Within GGA-PBEsol, the (101) surface of LiNiPd2 (P4/mmm) is found to have a surface energy γ of 1.8 J m-2. a (011)-oriented monoclinic BiSbCl₈ surface (#14) was studied in r2SCAN+rVV10, where its surface energy γ equals 0.1 J m-2. Within r²SCAN, a (102)-oriented triclinic Mg₃MoN₄ surface (#2) is found to have a surface energy γ of 1.3 J m-2. a (010)-oriented monoclinic Hg₃Cd₄Te₆I₂ surface (#8) was studied in r2SCAN+rVV10, where its surface energy γ equals 0.3 J m-2. a (110)-oriented cubic boron arsenide surface was studied in r²SCAN, where its surface energy γ equals 1.6 J m-2. Within r²SCAN, the (110) surface of MnAl12 (Im-3) is found to have a surface energy γ of 1.3 J m-2. Within r²SCAN, a (110)-oriented orthorhombic NaCaBiO₄ surface (#62) is found to have a surface energy γ of 0.9 J m-2. a (101)-oriented orthorhombic NiPd₂ surface (#62) was studied in r²SCAN, where its surface energy γ equals 1.8 J m-2. a (011̄2)-oriented rhombohedral Nb₃W₃Mn₇ surface (#160) was studied in r²SCAN, where its surface energy γ equals 2.5 J m-2. Within r2SCAN+rVV10, the (110) surface of TiMoCo2Ge2 (I-42d) (no spin) is found to have a surface energy γ of 2.9 J m-2. Within r2SCAN+rVV10, a (112̄3)-oriented rhombohedral Be₄P₂S surface (#166) (remark: perhaps lowered by a distortion) is found to have a surface energy γ of 0.3 J m-2. Within r2SCAN+rVV10, the (110) surface of Cu3CdAs4 (I-42m) (remark: perhaps lowered by a distortion) is found to have a surface energy γ of 0.3 J m-2. a (101̄1)-oriented hexagonal NbWFe₄ surface (#186) was studied in GGA-PBEsol, where its surface energy γ equals 3.4 J m-2. The (121) surface of VCo4 (I4/m) was studied in r²SCAN, where its surface energy γ equals 2.4 J m-2. The (31-1) surface of FeBrCl2 (C2/c) was studied in r2SCAN+U+rVV10 (remark: perhaps lowered by a distortion), where its surface energy γ equals 0.1 J m-2. a (101̄3)-oriented trigonal BaIn₂Ge₆As₂ surface (#164) was studied in r²SCAN, where its surface energy γ equals 0.7 J m-2.